Calculated properties

the gas-phase dissociative ionization e⁻ + TaHCl3 → TaCl3 + H⁺ + 2 e⁻ by r²SCAN-D4//ωB97X-D3(BJ) (remark: not checked against measurements; a ground state's spin is unsure) → thermochemical reaction threshold ΔE(0 K) 16.41 eV
gaseous Fe(dmap)2, dmap: 1-dimethylamino-2-propoxo by ωB97M-V//PBE0-D3(BJ) (remark: a ground state's spin is unsure) → E(S=1) − E(S=2) 13.4 kJ mol⁻¹, energy of the broken-symmetry singlet relative to the quintet 65.4 kJ/mol
adsorbate-free W (110) facet, C atom (bonded to 3 H and C; one of 2 alike) of intact adsorbed iPrOH, 0.88 nm⁻² coverage by RPBE ΔSCF on r²SCAN+rVV10 geometries (remark: not checked against measurements; the hole is probably overscreened in this small cell) → core-level C 1s binding-energy shift (relative to C bonded to 3 H and C in gaseous iPrOH, after adding the adsorbate-free surface's work function) -0.59 eV
Si-I, Nb at an interstitial site, charge 0, spin 1/2, about C3v symmetry, nucleus: Si with 4 Si at 2.35 to 2.36 Å, 6.09 Å from the atom with the most spin, mean of 6 alike by HSE06 (remark: sensitive to the k-mesh; the isotropic part lacks core polarization) → ²⁹Si A-tensor principal component of least magnitude -6.08 MHz, median-magnitude eigenvalue of A(²⁹Si) -6.19 MHz, ²⁹Si A-tensor eigenvalue of greatest magnitude -7.60 MHz